| crystal | theory | d_min(adatom–Ir) at the saddle point of the lowest-energy hopping path [Å] | h_TS of the easiest hop (zero at the clean surface's outermost atom) [Å] | Bader partial charge at the lowest-barrier hop's transition state [e] | adatom local spin magnetic moment, magnitude, by Hirshfeld analysis at the saddle of the minimum-barrier hop [μB] |
|---|---|---|---|---|---|
| Ir adatom on Ir(110) | PBEsol | 2.41 | 1.25 | -0.08 | 0.00 |